Calculated properties

a free-standing (110) film of 8 cation layers cut from polar orthorhombic (Pca21) HfO2, polar axis c, at +1.5% biaxial strain, bare
functional: r2SCAN+rVV10
remark: not checked against measurements
layer-averaged bond length for cation layer 1 (layer 1 outermost, both faces averaged): 2.066 Å
layer-averaged bond length for cation layer 2 (layer 1 outermost, both faces averaged): 2.137 Å
layer-averaged bond length for cation layer 3 (layer 1 outermost, both faces averaged): 2.136 Å
layer-averaged bond length for cation layer 4 (layer 1 outermost, both faces averaged): 2.142 Å

freestanding (100)-oriented antipolar Pbca ZrO2 thin film with a thickness of 6 cation layers, indices for (a, b, c) = (10.1, 5.3, 5.1) Å, 3 H2O(ads) per 27 Å² on each side
functional: r2SCAN+rVV10
remark: not checked against measurements
layer-averaged bond length for cation layer 1 (layer 1 outermost, both faces averaged): 2.144 Å
layer-averaged bond length for cation layer 2 (layer 1 outermost, both faces averaged): 2.150 Å
layer-averaged bond length for cation layer 3 (layer 1 outermost, both faces averaged): 2.150 Å

a free-standing (110) film of 8 cation layers cut from polar orthorhombic (Pca21) Hf0.5Zr0.5O2, polar axis c, Hf and Zr in alternate planes, with 1 H2O taken up on each face per 37 Å² cell
functional: r2SCAN+rVV10
remark: not checked against measurements
layer-averaged bond length for cation layer 1 (layer 1 outermost, both faces averaged): 2.094 Å
layer-averaged bond length for cation layer 2 (layer 1 outermost, both faces averaged): 2.132 Å
layer-averaged bond length for cation layer 3 (layer 1 outermost, both faces averaged): 2.134 Å
layer-averaged bond length for cation layer 4 (layer 1 outermost, both faces averaged): 2.138 Å